Computed values

formula, case, functional, remark, change in E_ads with respect to the pristine surface (positive = less strongly bound) [eV]
adsorbed SiH₃N(CH₃)₂ on Me-amd-precovered (1.9 nm⁻²) Ni/Si-terminated NiSi(111), "1.54 nm² cell, Me-amd: N,N'-dimethylacetamidinate", optB88-vdW//rev-vdW-DF2, "the same calculation in rev-vdW-DF2 missed its lab check on clean surfaces; the layer rearranges into a higher form than its reference, and a lower one may exist; an adsorbed state may be short-lived; it may split as it lands; the search may have missed a lower arrangement of the layer; the clean surface's cell may differ in width; it binds differently on the clean surface", 0.30
Rh(hfac)(CO)2 adsorbed on Rh(211) precovered with 11.2 B per nm², "1.78 nm² cell, hfac: hexafluoroacetylacetonate", rev-vdW-DF2, this method missed its lab check on clean surfaces; it binds differently on the clean surface, 0.62
MoO2(acac)2 adsorbed on Mo(110) precovered with 9.1 O per nm², "1.75 nm² cell, acac: acetylacetonate", r2SCAN+rVV10//rev-vdW-DF2, the same calculation in rev-vdW-DF2 missed its lab check on clean surfaces; an adsorbed state may be short-lived, 0.94
RuCl4 adsorbed on Ru(0001) precovered with 5.9 Cl per nm², 1.02 nm² cell, RPBE//rev-vdW-DF2, the same calculation in rev-vdW-DF2 missed its lab check on clean surfaces; an adsorbed state may be short-lived; it may split as it lands, 3.51
NH2 adsorbed on Ir(211) precovered with 1.6 (MeCp) per nm², 1.82 nm² cell, RPBE//rev-vdW-DF2, the same calculation in rev-vdW-DF2 missed its lab check on clean surfaces; the clean surface's cell may differ in width, 0.21
Co(iPr-amd)2 adsorbed on Co/Si-terminated CoSi(100) precovered with 0.6 iPr-amd per nm², "1.56 nm² cell, iPr-amd: N,N'-diisopropylacetamidinate", rev-vdW-DF2, "this method missed its lab check on clean surfaces; an adsorbed state may be short-lived; close to its periodic image, so may depend on the cell's size", 1.45